crystal & space group & system & functional & remark & result \\
\hline
glassy InGaZnO$_{4}$ & - & O atom (of a hydroxyl; neighbours Ga at 1.90 Å (which has 4 O), In at 2.25 Å (6 O); H at 0.988 Å; 0.99 Å from the defect) at interstitial H (charge -1; as a hydroxyl; nearest metals Ga at 2.4 Å, In at 2.6 Å, Ga at 2.7 Å, Zn at 2.8 Å and In at 3.3 Å) & HSE06 ΔSCF on r2SCAN geometries & a learned potential made the glass; it may ionize in a larger cell; metals trap two of the electrons, and in HSE06 such forms are almost never as stable as charge +1; without the cell's charged background, about 0.2 eV higher per unit of positive charge & core-level O 1s binding-energy shift (relative to its element's mean in the defect-free film) 1.41 eV \\
α-quartz SiO2 & P3221 & Ga on Si's site next to S on O's site, charge +1, atom: O with 1 S at 1.65 Å and 1 Si at 1.70 Å, 1.6 Å from the defect & PBEsol ΔSCF on r2SCAN geometries & such values missed their lab check & core-level O 1s binding-energy shift (relative to the perfect crystal) 1.56 eV \\